Relaxed structures from a DFT study of a free-standing (001) film of 6 cation layers cut from α-PbO2-type (Pbcn) GeO2; indexed on a 4.3 × 5.3 × 4.8 Å cell, 2×1 cell, with 5 H2O taken up on each face per 46 Å² cell

They can include metastable forms, forms that only their symmetry keeps from distorting, and reference structures, such as a clean host or a free molecule. Many lattices were held, and may come from another functional. Learned potentials proposed many of the starting structures, and made any amorphous part.

A film (24 Ge, 20 H and 58 O atoms), relaxed in r2SCAN+rVV10:
102
Lattice="8.6106 0 0 0 5.3237 0 0 0 33.3" pbc="T T F"
H 3.058 1.839 7.039
O 2.118 2.042 7.017
H 1.704 1.346 7.56
H 1.592 2.974 8.363
H 5.5 1.539 8.728
H 5.279 4.186 8.696
H 0.73 5.047 8.779
O 0.955 0.635 9.071
O 5.283 0.652 9.068
O 5.436 3.305 9.08
O 1.102 3.392 9.111
H 8.413 2.72 9.406
H 2.325 0.112 9.476
H 6.623 0.094 9.456
H 4.108 2.769 9.467
O 3.347 2.21 9.875
O 7.656 2.2 9.873
O 3.078 4.874 9.883
O 7.371 4.865 9.883
Ge 4.302 0.778 10.655
Ge 8.609 0.784 10.657
Ge 2.116 3.437 10.658
Ge 6.439 3.437 10.654
O 5.522 1.991 11.449
O 1.218 1.979 11.454
O 0.9 4.642 11.46
O 5.211 4.652 11.452
O 3.311 0.616 12.267
O 7.615 0.614 12.266
O 3.115 3.275 12.265
O 7.422 3.274 12.267
Ge 2.153 1.819 13.075
Ge 6.457 1.82 13.073
Ge 4.274 4.482 13.071
Ge 8.579 4.481 13.075
O 0.993 0.592 13.881
O 5.299 0.594 13.878
O 1.127 3.253 13.881
O 5.432 3.255 13.878
O 3.14 2.062 14.649
O 7.445 2.062 14.648
O 3.286 4.724 14.647
O 7.59 4.724 14.648
Ge 4.294 0.838 15.455
Ge 8.599 0.839 15.456
Ge 2.131 3.501 15.456
Ge 6.436 3.5 15.455
O 1.136 2.06 16.272
O 5.442 2.06 16.271
O 0.982 4.721 16.272
O 5.288 4.721 16.271
O 3.289 0.601 17.029
O 7.594 0.601 17.03
O 3.135 3.263 17.03
O 7.441 3.263 17.03
Ge 2.141 1.822 17.845
Ge 6.446 1.823 17.846
Ge 4.283 4.484 17.845
Ge 8.588 4.484 17.846
O 0.987 0.598 18.653
O 5.293 0.599 18.652
O 1.132 3.261 18.653
O 5.439 3.261 18.654
O 3.146 2.069 19.42
O 7.451 2.067 19.422
O 3.279 4.732 19.42
O 7.585 4.729 19.423
Ge 0 0.841 20.228
Ge 4.305 0.842 20.226
Ge 2.121 3.503 20.226
Ge 6.427 3.502 20.23
O 1.157 2.046 21.035
O 5.464 2.045 21.034
O 0.964 4.711 21.034
O 5.267 4.71 21.036
O 3.371 0.682 21.847
O 3.053 3.342 21.841
O 7.364 3.332 21.849
O 7.675 0.669 21.852
Ge 2.151 1.876 22.644
Ge 6.455 1.882 22.645
Ge 4.268 4.547 22.642
Ge 8.592 4.547 22.647
O 5.5 0.45 23.426
O 1.199 0.46 23.428
O 0.913 3.118 23.418
O 5.231 3.11 23.418
H 4.477 2.548 23.824
H 0.165 2.566 23.844
H 6.261 5.214 23.833
H 1.955 5.264 23.895
O 3.107 2.025 24.229
O 7.435 2.008 24.233
O 3.254 4.592 24.189
O 7.588 4.679 24.221
H 2.883 2.937 24.521
H 7.653 1.121 24.572
H 7.432 3.798 24.604
H 3.744 5.01 24.938
H 3.857 1.313 25.743
O 4.273 0.615 26.283
H 5.213 0.819 26.256

A film (24 Ge, 20 H and 58 O atoms), relaxed in r2SCAN+rVV10:
102
Lattice="8.6106 0 0 0 5.3237 0 0 0 34" pbc="T T F"
H 3.041 1.835 7.021
O 2.101 2.038 6.987
H 1.682 1.343 7.528
H 1.568 2.97 8.333
H 5.475 1.536 8.7
H 5.253 4.182 8.667
H 0.705 5.044 8.75
O 0.929 0.632 9.042
O 5.257 0.649 9.039
O 5.41 3.301 9.051
O 1.076 3.389 9.081
H 2.3 0.108 9.447
H 6.598 0.091 9.427
H 8.386 2.716 9.375
H 4.082 2.766 9.438
O 3.322 2.206 9.846
O 7.631 2.197 9.843
O 3.053 4.87 9.854
O 7.346 4.862 9.853
Ge 4.277 0.775 10.626
Ge 8.584 0.781 10.627
Ge 2.088 3.433 10.629
Ge 6.414 3.434 10.625
O 1.193 1.975 11.424
O 5.497 1.988 11.42
O 0.875 4.638 11.43
O 5.187 4.649 11.423
O 3.286 0.613 12.237
O 7.59 0.612 12.236
O 3.089 3.272 12.235
O 7.397 3.271 12.237
Ge 2.128 1.816 13.046
Ge 6.433 1.817 13.043
Ge 4.248 4.479 13.041
Ge 8.553 4.478 13.045
O 5.275 0.591 13.848
O 5.408 3.252 13.848
O 0.969 0.589 13.851
O 1.102 3.25 13.851
O 3.117 2.06 14.619
O 7.421 2.06 14.618
O 3.262 4.722 14.617
O 7.566 4.722 14.618
Ge 4.272 0.836 15.425
Ge 8.577 0.837 15.426
Ge 2.108 3.499 15.426
Ge 6.412 3.498 15.425
O 1.113 2.058 16.242
O 5.419 2.058 16.241
O 0.959 4.719 16.241
O 5.265 4.719 16.241
O 3.266 0.598 16.998
O 7.571 0.598 16.999
O 3.112 3.26 16.999
O 7.417 3.26 16.999
Ge 2.119 1.819 17.814
Ge 6.425 1.82 17.815
Ge 4.26 4.482 17.815
Ge 8.564 4.481 17.814
O 0.963 0.596 18.622
O 5.269 0.597 18.621
O 1.108 3.258 18.622
O 5.414 3.258 18.622
O 3.121 2.068 19.39
O 7.427 2.064 19.391
O 3.255 4.73 19.39
O 7.56 4.727 19.391
Ge 4.28 0.842 20.193
Ge 8.586 0.837 20.197
Ge 2.094 3.503 20.196
Ge 6.402 3.501 20.197
O 1.132 2.045 21.003
O 5.437 2.045 21.002
O 0.938 4.709 21.005
O 5.243 4.71 21.003
O 3.345 0.681 21.817
O 7.647 0.666 21.817
O 3.028 3.342 21.812
O 7.339 3.33 21.815
Ge 2.123 1.877 22.612
Ge 6.431 1.88 22.611
Ge 4.246 4.548 22.607
Ge 8.56 4.546 22.62
O 1.172 0.46 23.397
O 5.467 0.457 23.397
O 0.887 3.117 23.388
O 5.209 3.116 23.382
H 0.134 2.557 23.81
H 4.47 2.553 23.798
H 6.222 5.229 23.824
H 1.925 5.262 23.859
O 3.078 2.026 24.204
O 7.417 2.017 24.188
O 3.23 4.586 24.16
O 7.56 4.681 24.19
H 2.871 2.949 24.476
H 7.57 1.138 24.579
H 7.381 3.799 24.563
H 3.716 5.005 24.905
H 3.823 1.327 25.651
O 4.262 0.677 26.238
H 3.697 0.615 27.013

A film (24 Ge, 20 H and 58 O atoms), relaxed in r2SCAN+rVV10:
102
Lattice="8.6106 0 0 0 5.3237 0 0 0 33.5" pbc="T T F"
H 7.388 1.844 7.006
O 6.448 2.048 6.979
H 6.032 1.352 7.521
H 5.923 2.979 8.326
H 1.221 1.544 8.692
H 1 4.19 8.66
H 5.062 5.051 8.743
O 5.286 0.64 9.035
O 1.004 0.657 9.032
O 1.157 3.309 9.044
O 5.433 3.397 9.074
H 2.344 0.099 9.42
H 6.657 0.116 9.44
H 4.134 2.725 9.368
H 8.439 2.774 9.431
O 3.378 2.205 9.835
O 7.679 2.214 9.839
O 3.092 4.87 9.845
O 7.41 4.878 9.846
Ge 0.024 0.782 10.619
Ge 4.33 0.789 10.621
Ge 2.161 3.441 10.617
Ge 6.446 3.441 10.622
O 1.244 1.996 11.412
O 5.55 1.983 11.417
O 5.232 4.646 11.423
O 0.933 4.656 11.415
O 3.336 0.619 12.229
O 7.643 0.62 12.23
O 3.144 3.278 12.229
O 7.447 3.279 12.228
Ge 2.179 1.824 13.036
Ge 6.485 1.823 13.039
Ge 4.3 4.485 13.037
Ge 8.606 4.486 13.033
O 1.021 0.597 13.84
O 5.326 0.596 13.844
O 1.154 3.259 13.84
O 5.46 3.257 13.844
O 3.168 2.066 14.61
O 7.474 2.065 14.612
O 3.313 4.728 14.611
O 7.62 4.727 14.61
Ge 0.018 0.841 15.418
Ge 4.323 0.842 15.419
Ge 2.159 3.503 15.418
Ge 6.466 3.504 15.418
O 1.165 2.063 16.233
O 5.471 2.063 16.235
O 1.012 4.725 16.234
O 5.317 4.724 16.234
O 3.318 0.603 16.992
O 7.624 0.604 16.992
O 3.164 3.266 16.991
O 7.471 3.266 16.992
Ge 2.171 1.825 17.806
Ge 6.478 1.825 17.808
Ge 0.007 4.488 17.809
Ge 4.313 4.486 17.807
O 1.015 0.602 18.616
O 5.322 0.602 18.615
O 1.161 3.263 18.614
O 5.468 3.263 18.615
O 3.174 2.072 19.381
O 7.48 2.071 19.386
O 3.308 4.732 19.382
O 7.613 4.733 19.385
Ge 0.028 0.844 20.192
Ge 4.333 0.844 20.187
Ge 2.148 3.504 20.188
Ge 6.455 3.506 20.191
O 1.186 2.05 21
O 5.491 2.051 20.995
O 0.99 4.709 20.995
O 5.297 4.712 20.997
O 3.403 0.687 21.802
O 7.7 0.674 21.811
O 3.081 3.345 21.807
O 7.39 3.335 21.815
Ge 2.189 1.885 22.608
Ge 6.47 1.888 22.606
Ge 4.3 4.541 22.605
Ge 0.002 4.55 22.605
O 1.234 0.444 23.38
O 5.54 0.459 23.385
O 0.944 3.108 23.39
O 5.256 3.123 23.388
H 0.169 2.537 23.775
H 2.006 5.203 23.779
H 6.288 5.232 23.807
H 4.493 2.603 23.852
O 3.2 1.945 24.16
O 7.479 2.018 24.177
O 3.33 4.665 24.174
O 7.64 4.673 24.2
H 3.579 0.223 24.519
H 7.41 3.786 24.534
H 7.638 1.142 24.569
H 2.719 2.429 24.868
H 1.209 3.624 25.532
O 1.736 3.154 26.192
H 2.34 3.828 26.521

A film (24 Ge, 20 H and 58 O atoms), relaxed in r2SCAN+rVV10:
102
Lattice="8.6106 0 0 0 5.3237 0 0 0 34.6" pbc="T T F"
H 7.457 3.718 7.018
O 7.549 3.008 7.66
H 6.834 3.157 8.296
H 1.131 1.505 9.327
H 5.445 1.489 9.319
H 0.949 4.139 9.333
H 5.216 4.22 9.419
O 1.007 0.632 9.743
O 5.302 0.627 9.74
O 5.473 3.322 9.71
O 1.145 3.283 9.752
H 2.344 0.087 10.096
H 6.673 0.083 10.1
H 4.089 2.734 10.089
H 8.406 2.735 10.082
O 3.359 2.192 10.535
O 7.657 2.19 10.533
O 3.096 4.856 10.532
O 7.408 4.853 10.54
Ge 0.018 0.776 11.309
Ge 4.314 0.775 11.315
Ge 2.13 3.442 11.309
Ge 6.448 3.435 11.314
O 1.227 1.996 12.115
O 5.532 1.994 12.109
O 0.924 4.66 12.118
O 5.226 4.651 12.106
O 3.323 0.616 12.921
O 7.628 0.616 12.92
O 3.131 3.278 12.918
O 7.438 3.278 12.922
Ge 2.166 1.826 13.729
Ge 6.474 1.823 13.729
Ge 4.286 4.483 13.728
Ge 8.592 4.489 13.73
O 1.007 0.6 14.536
O 5.312 0.597 14.532
O 1.142 3.262 14.535
O 5.447 3.259 14.533
O 3.155 2.068 15.302
O 7.459 2.067 15.304
O 3.3 4.729 15.302
O 7.604 4.73 15.304
Ge 0.004 0.845 16.112
Ge 4.309 0.844 16.109
Ge 2.144 3.506 16.111
Ge 6.449 3.506 16.11
O 1.151 2.066 16.927
O 5.456 2.066 16.926
O 0.997 4.728 16.927
O 5.303 4.728 16.925
O 3.304 0.607 17.683
O 7.609 0.607 17.684
O 3.15 3.269 17.683
O 7.455 3.269 17.684
Ge 2.157 1.828 18.499
Ge 6.462 1.829 18.499
Ge 4.297 4.49 18.499
Ge 8.602 4.489 18.499
O 1.002 0.605 19.306
O 5.308 0.606 19.306
O 1.148 3.268 19.307
O 5.453 3.268 19.307
O 3.16 2.075 20.074
O 7.465 2.075 20.075
O 3.295 4.737 20.074
O 7.6 4.736 20.076
Ge 0.014 0.848 20.879
Ge 4.32 0.85 20.88
Ge 2.137 3.512 20.881
Ge 6.438 3.511 20.883
O 1.167 2.057 21.684
O 5.476 2.056 21.69
O 0.981 4.722 21.691
O 5.284 4.721 21.692
O 3.378 0.684 22.495
O 7.688 0.682 22.502
O 3.075 3.339 22.495
O 7.381 3.343 22.497
Ge 2.156 1.891 23.289
Ge 6.471 1.899 23.298
Ge 4.288 4.57 23.302
Ge 8.598 4.563 23.3
O 1.218 0.479 24.086
O 5.507 0.48 24.083
O 0.927 3.138 24.066
O 5.265 3.145 24.075
H 0.177 2.584 24.496
H 4.538 2.585 24.522
H 6.259 5.246 24.501
H 1.987 5.254 24.507
O 3.157 2.09 24.831
O 7.46 2.029 24.877
O 3.283 4.637 24.863
O 7.604 4.7 24.872
H 3.046 3.696 25.061
H 7.65 1.145 25.24
H 7.44 3.819 25.251
H 2.982 1.57 25.645
H 3.498 0.014 26.49
O 3.215 0.689 27.14
H 4.017 0.982 27.582

A film (24 Ge, 20 H and 58 O atoms), relaxed in r2SCAN+rVV10:
102
Lattice="8.6106 0 0 0 5.3237 0 0 0 34.5" pbc="T T F"
H 2.225 1.635 6.988
O 1.375 1.945 7.313
H 1.579 2.63 7.979
H 0.95 1.1 8.812
H 5.547 1.497 9.208
H 5.336 4.148 9.195
H 0.942 4.262 9.375
O 1.055 0.546 9.615
O 5.355 0.613 9.569
O 1.178 3.324 9.585
O 5.499 3.267 9.575
H 2.424 0.056 9.932
H 6.686 0.057 9.949
H 4.154 2.72 9.947
H 8.492 2.71 9.935
O 3.402 2.162 10.362
O 7.723 2.162 10.359
O 3.16 4.82 10.372
O 7.435 4.827 10.38
Ge 4.366 0.742 11.148
Ge 2.183 3.397 11.146
Ge 6.494 3.403 11.147
Ge 0.052 0.752 11.156
O 5.584 1.96 11.944
O 1.274 1.959 11.952
O 0.97 4.628 11.952
O 5.277 4.622 11.95
O 3.372 0.585 12.757
O 7.673 0.585 12.763
O 3.18 3.244 12.755
O 7.487 3.243 12.756
Ge 2.216 1.791 13.567
Ge 6.519 1.794 13.568
Ge 0.031 4.454 13.566
Ge 4.334 4.454 13.564
O 1.056 0.567 14.373
O 5.36 0.567 14.372
O 1.191 3.228 14.372
O 5.496 3.229 14.371
O 3.203 2.036 15.141
O 7.508 2.036 15.142
O 3.349 4.697 15.14
O 7.654 4.697 15.141
Ge 0.053 0.813 15.948
Ge 4.359 0.813 15.948
Ge 2.193 3.475 15.948
Ge 6.498 3.475 15.948
O 1.2 2.035 16.764
O 5.506 2.035 16.765
O 1.046 4.697 16.764
O 5.352 4.697 16.763
O 3.354 0.575 17.521
O 7.658 0.576 17.522
O 3.199 3.237 17.521
O 7.505 3.238 17.522
Ge 2.207 1.796 18.336
Ge 6.512 1.797 18.338
Ge 0.041 4.458 18.338
Ge 4.346 4.458 18.337
O 1.051 0.574 19.144
O 5.357 0.574 19.145
O 1.197 3.235 19.144
O 5.502 3.236 19.145
O 3.21 2.042 19.912
O 7.515 2.045 19.915
O 3.345 4.704 19.912
O 7.65 4.706 19.915
Ge 0.067 0.82 20.719
Ge 4.37 0.816 20.719
Ge 2.184 3.477 20.717
Ge 6.488 3.482 20.72
O 1.22 2.027 21.528
O 5.527 2.027 21.527
O 1.03 4.688 21.525
O 5.334 4.689 21.531
O 3.431 0.649 22.334
O 7.735 0.65 22.338
O 3.127 3.308 22.331
O 7.429 3.315 22.342
Ge 2.221 1.868 23.139
Ge 6.518 1.868 23.134
Ge 0.04 4.533 23.133
Ge 4.333 4.527 23.141
O 1.251 0.454 23.91
O 5.562 0.452 23.916
O 1.001 3.116 23.91
O 5.299 3.111 23.917
H 0.267 2.562 24.351
H 4.549 2.555 24.353
H 1.999 5.233 24.363
H 6.294 5.232 24.359
O 3.209 2.013 24.706
O 7.505 2.021 24.709
O 7.678 4.648 24.738
O 3.346 4.679 24.7
H 7.429 3.748 25.033
H 3.317 1.147 25.137
H 7.645 1.165 25.141
H 3.153 3.814 25.102
H 0.4 4.954 26.142
O 1.065 5.24 26.786
H 0.987 4.616 27.512

A film (24 Ge, 20 H and 58 O atoms), relaxed in r2SCAN+rVV10:
102
Lattice="8.6106 0 0 0 5.3237 0 0 0 34.3" pbc="T T F"
H 4.138 4.347 6.985
O 5.001 4.665 7.267
H 4.824 0.032 7.936
H 5.489 3.835 8.757
H 1.129 1.551 9.133
H 0.919 4.224 9.146
H 5.523 1.663 9.311
O 0.967 0.67 9.514
O 5.286 0.726 9.526
O 1.111 3.34 9.507
O 5.41 3.271 9.555
H 2.31 0.125 9.887
H 6.583 0.113 9.874
H 4.046 2.784 9.876
H 8.39 2.784 9.888
O 3.306 2.224 10.311
O 7.641 2.231 10.319
O 3.063 4.89 10.301
O 7.353 4.89 10.298
Ge 4.282 0.801 11.087
Ge 8.581 0.807 11.086
Ge 2.1 3.47 11.086
Ge 6.414 3.48 11.095
O 1.189 2.026 11.889
O 5.495 2.032 11.891
O 0.883 4.688 11.883
O 5.192 4.687 11.891
O 3.286 0.647 12.695
O 7.589 0.647 12.695
O 3.094 3.313 12.696
O 7.403 3.313 12.701
Ge 2.131 1.858 13.503
Ge 6.434 1.857 13.505
Ge 4.251 4.518 13.506
Ge 8.558 4.521 13.507
O 0.971 0.632 14.309
O 5.276 0.631 14.311
O 1.106 3.294 14.311
O 5.411 3.294 14.313
O 3.118 2.1 15.078
O 7.424 2.1 15.079
O 3.264 4.763 15.08
O 7.57 4.763 15.08
Ge 4.274 0.878 15.887
Ge 8.58 0.878 15.887
Ge 2.11 3.539 15.887
Ge 6.415 3.54 15.887
O 1.116 2.099 16.703
O 5.421 2.099 16.703
O 0.963 4.761 16.703
O 5.267 4.761 16.703
O 3.268 0.64 17.461
O 7.574 0.64 17.46
O 3.115 3.302 17.461
O 7.42 3.302 17.46
Ge 2.122 1.862 18.277
Ge 6.427 1.86 18.275
Ge 4.262 4.524 18.276
Ge 8.568 4.523 18.276
O 0.966 0.638 19.084
O 5.271 0.638 19.083
O 1.111 3.3 19.084
O 5.416 3.3 19.083
O 3.123 2.108 19.855
O 7.429 2.106 19.85
O 3.258 4.77 19.853
O 7.563 4.768 19.85
Ge 4.283 0.882 20.658
Ge 8.587 0.88 20.658
Ge 2.097 3.546 20.658
Ge 6.402 3.542 20.656
O 1.133 2.09 21.466
O 5.438 2.089 21.466
O 0.941 4.751 21.467
O 5.248 4.752 21.466
O 3.341 0.713 22.278
O 7.647 0.709 22.272
O 3.035 3.38 22.281
O 7.344 3.371 22.268
Ge 2.123 1.933 23.073
Ge 6.437 1.931 23.077
Ge 4.257 4.596 23.073
Ge 8.551 4.586 23.075
O 5.217 3.177 23.844
O 1.167 0.514 23.852
O 5.467 0.517 23.857
O 0.903 3.175 23.856
H 0.144 2.623 24.289
H 4.485 2.627 24.29
H 1.896 5.295 24.297
H 6.221 5.291 24.295
O 3.11 2.076 24.646
O 7.431 2.069 24.639
O 7.564 4.752 24.635
O 3.286 4.711 24.68
H 7.592 1.184 25.017
H 3.031 3.816 24.98
H 3.256 1.207 25.051
H 7.355 3.913 25.082
H 4.714 4.667 26.099
O 5.421 4.422 26.713
H 5.49 5.169 27.315
